compound; symmetry; system; method; remark; result
Mo3Al; Pm-3n; Ni migration by the vacancy mechanism, on Mo's site, paired with a vacancy of Mo; DFT-r2SCAN; -; "Bader charge of Ni in the lowest-energy configuration -0.65 e; μ(Ni) in the lowest-energy state 0 μ_B; defect relaxation volume in the ground state -7.0 Å3; shortest Ni–Mo interatomic distance in the most stable configuration 2.51 Å; shortest Ni–Al interatomic distance in the most stable configuration 2.61 Å"
Ni atom inserted into amorphous Zn2SiO4; -; charge +3 e, most stable site in each amorphous cell, cell-averaged; DFT-r2SCAN; a learned potential made the glass; "Bader charge of Ni 1.48 e; net magnetic moment (spin) 1 μ_B"